Calculated properties

When SrHfSi3O9 in P-6c2 is calculated with DFT (r2SCAN), the band gap pressure coefficient is 42.7 meV/GPa, the calculated volumetric deformation potential of the energy gap is -4.83 eV, the calculated rate of change of the minimum vertical gap with the natural logarithm of volume is -4.60 eV and the K is 113 GPa.
When CsCeNiS3 in Cmcm is calculated with r2SCAN+rVV10, the net magnetic moment μ is 0.0 μB per atom.
We ran DFT (r2SCAN) on PuIn in P4/mmm and found that its magnitude of the Pu spin magnetic moment with spin-orbit coupling is 5.18 μ_B.
We ran DFT (r2SCAN) on CaAu2Zn10 in Fmmm and found that its ΔE_f is -0.2 eV/atom.
When CaAuCd in Pnma is calculated with DFT (r2SCAN), the hyperbolic window width is 0.00 eV and the average interband ε₂ between 800 and 2500 nm is 35.
When Sr9Co2Mn5O21 in C2/c is calculated with hybrid DFT (HSE06), the calculated E_g (direct) is 3.49 eV.
When Cs2CuMnS4 in Fddd is calculated with r2SCAN+rVV10, the energy separation between the spin-up and spin-down valence band maxima is 0.18 eV and the opposite-spin CBM relative to the overall CBM is 0.95 eV.
When NiNb3S6 in P6_322 is calculated with DFT (r2SCAN), the incompressibility is 88 GPa.
When Ba6RhPtAg in P-31c is calculated with DFT (r2SCAN), the average Bader volume of Ba is 43.5 Å³, the average Bader volume of Rh is 44.6 Å³, the average Bader volume of Pt is 45.4 Å³ and the average Bader volume of Ag is 57.1 Å³.
When Ho(OH)S in P2_1/m is calculated with r2SCAN shifted to the HSE06 gap, the refractive index n for 589 nm light polarised normal to (001) is 2.10, the index of refraction along b at a wavelength of 589 nm is 2.14 and the index of refraction along a at a wavelength of 589 nm is 2.32.
When CrV2O6 in C2 is calculated with hybrid DFT (HSE06), the calculated E_g (direct) is 2.74 eV.
When CsYMnSe3 in Cmcm is calculated with r2SCAN+rVV10, the hull distance is 0.0 meV atom⁻¹, the cohesive energy is 4.48 eV/atom and the ρ is 4.71 g/cm^3.